First-principles data

crystal  system  functional  remark  result
H2* → 2 H* on Cp-precovered Ru(10-15) (2.4 Cp/nm²)  surface cell area 1.69 nm²  optB88-vdW//rev-vdW-DF2  the same calculation in rev-vdW-DF2 missed its lab check on clean surfaces' barriers; the search may have missed a lower arrangement of the layer  forward activation barrier from the adsorbed reactant 0.01 eV; reverse reaction barrier with respect to separately adsorbed products 0.63 eV; apparent activation energy relative to the gas-phase reactant -0.47 eV
the reaction MoO(acac)2(OH)* → MoO2(acac)2* + H* on Mo(321)  acac: acetylacetonate  optB88-vdW//rev-vdW-DF2  the same calculation in rev-vdW-DF2 missed its lab check  forward activation barrier from the adsorbed reactant 0.70 eV
surface reaction HCOOH_ads → CHOH_ads + O_ads on Rh(111) with 6.0 × 10¹⁴ cm⁻² of preadsorbed CO  surface cell area 1.01 nm²  r2SCAN+rVV10//rev-vdW-DF2  the same calculation in rev-vdW-DF2 missed its lab check on clean surfaces' barriers; the slab's lower magnetic state isn't used  forward activation barrier from the adsorbed reactant 1.35 eV; reverse reaction barrier with respect to separately adsorbed products 0.85 eV; apparent activation energy relative to the gas-phase reactant 0.13 eV